{"formula": "silicon", "case": "lithium–aluminum complex (Liᵢ–Al_Si), charge 0, C3v symmetry", "xc": "DFT-r2SCAN", "bond length r(Li–Al) at the defect centre (64-site cell, one-point Brillouin-zone sampling) [Å]": 2.437, "mean bond length d_Al–Si from the defect Al to its 4 nearest Si atoms (64-atom host supercell, 1×1×1 k-mesh) [Å]": 2.434, "total spin magnetic moment [μB]": 0}